| compound | symmetry | case | functional | remark | result |
|---|---|---|---|---|---|
| trigonal HfSn₂Pt₂S₁₀ | P3m1 | Cuᵢ (q = 0), 45 atoms/cell | DFT-HSE06 | doubtful | net spin moment of the cell 0.500 μB; largest spin moment on one atom 0.078 μB |
| Al2SnWO8 | Cm | Bi substituting for Sn, 1 in 4 | optB88-vdW | - | net spin moment of the cell 1.003 μB; largest spin moment on one atom 0.186 μB |
| monoclinic La₂C₂N₄O | C2/c | P_O, sublattice concentration 1/6 | MS0 | - | net spin moment of the cell 1 μB; largest spin moment on one atom 0.309 μB |
| cubic Bi₄Ge₃O₁₂ (bismuth orthogermanate) | I4̄3d | Ag_Ge, sublattice concentration 1/6 | HLE17 | - | net spin moment of the cell 0.999 μB; largest spin moment on one atom 0.086 μB |
| In2GaAl3As6 | P3m1 | Ge substituting for In (site 2 of 2), 1 in 8 | r2SCAN+rVV10 | doubtful: the moment doesn't fit the electron count, so bands are partly filled on this k-mesh | net spin moment of the cell 0.556 μB; largest spin moment on one atom 0.081 μB |
| γ-magnesium orthogermanate | - | Cu_Ge, 25% Cu-doped | PBEsol+SOC | - | net spin moment of the cell 2.994 μB; largest spin moment on one atom 1.007 μB; largest orbital moment on one atom, in size 0.110 μB |
| rhombohedral BaSrBiAt | R3m | K_Sr, sublattice concentration 1/7 | optPBE-vdW | - | net spin moment of the cell 0.911 μB; largest spin moment on one atom 0.086 μB |
| CdCN2 | R-3m | Mn substituting for Cd, 12.5% Mn | TM | - | net spin moment of the cell 5.001 μB; largest spin moment on one atom 4.451 μB |
| tetragonal Fr₂AsCl₅ | I4mm | v_Fr (q = 0), 32 atoms/cell | DFT-PBEsol | doubtful: the moment doesn't fit the electron count, so bands are partly filled on this k-mesh | net spin moment of the cell 0.738 μB; largest spin moment on one atom 0.062 μB |
| Mg2TeCl2 | R-3m | Sb substituting for Te, 14.3% Sb | r2SCAN+D3(BJ) | doubtful: the moment doesn't fit the electron count, so bands are partly filled on this k-mesh | net spin moment of the cell 0.556 μB; largest spin moment on one atom 0.139 μB |
| Ba2LaRh | P4/nmm | Y substituting for Ba (13-fold site), 1 in 16 | DFT-PBEsol | doubtful: the moment doesn't fit the electron count, so bands are partly filled on this k-mesh | net spin moment of the cell 2.143 μB; largest spin moment on one atom 0.153 μB |
| orthorhombic ordered Ga₀.₆Al₀.₄As₀.₆Sb₀.₄ | Imm2 | Asᵢ (q = 0), 30 atoms/cell | optB86b-vdW | doubtful | net spin moment of the cell 0.293 μB; largest spin moment on one atom 0.037 μB |